Computed values

We ran ωB97M-V//ωB97X-D3(BJ) on the gas-phase dissociation GeHEt3⁺ → GeHEt2 + C2H5⁺ (remark: not checked against measurements) and found that its dissociation energy at 0 K is 2.62 eV.
We ran ωB97M-V//ωB97X-D3(BJ) on gas-phase fragmentation of the SnF(OH)$_3$⁻ anion to Sn(OH)$_3$⁻ and atomic fluorine (remark: not checked against measurements) and found that its dissociation energy at 0 K is 3.18 eV.
We ran ωB97M-V//ωB97X-D3(BJ) on the gas-phase dissociation Ta(NEt)H3⁺ → TaH3 + NEt⁺ (rearranged) (remark: not checked against measurements; unsure, as CCSD(T) disagrees) and found that its dissociation energy at 0 K is 4.08 eV.
When the gas-phase dissociation ScCl2(OEt)⁻ → ScCl(OEt)⁻ + Cl is calculated with ωB97M-V//ωB97X-D3(BJ) (remark: not checked against measurements), the dissociation energy at 0 K is 5.47 eV.
When the gas-phase dissociation ZnCl(OPh)⁺ → Zn(OPh) + Cl⁺ is calculated with ωB97M-V//ωB97X-D3(BJ) (remark: not checked against measurements), the dissociation energy at 0 K is 9.48 eV.
When the gas-phase dissociation PtCp(OH)⁻ (rearranged) → PtCp⁻ + OH is calculated with ωB97M-V//ωB97X-D3(BJ) (remark: not checked against measurements), the dissociation energy at 0 K is 4.00 eV.
When the gas-phase dissociation RhCp(PH3)⁺ → RhCp⁺ + PH3 is calculated with ωB97M-V//ωB97X-D3(BJ) (remark: not checked against measurements), the dissociation energy at 0 K is 1.85 eV.
When the gas-phase dissociation AlF3(SMe2)⁻ (in loosely held pieces) → AlF2(SMe2) + F⁻ is calculated with ωB97M-V//ωB97X-D3(BJ) (remark: not checked against measurements), the dissociation energy at 0 K is 4.60 eV.